First-principles data

r²SCAN run on amorphous oxide of In and Zn in the atomic ratio 5:1, H atom (neighbours In at 1.89 Å (which has 5 O), In at 1.98 Å (5 O), In at 2.00 Å (5 O); nearest O at 2.39 and 2.39 Å) at an O vacancy with one H 4.1 Å away (charge +1; as H on metal; the missing O was bonded to 4 In; the metals nearest to the vacant site are In at 2.2 Å, In at 2.3 Å, In at 2.5 Å, In at 2.7 Å and Zn at 2.9 Å) (remark: such values missed their lab check, which had only other elements; a learned potential made the glass) finished: ²H quadrupolar coupling constant (C_Q) = -0.043 MHz, quadrupole asymmetry parameter η = 0.41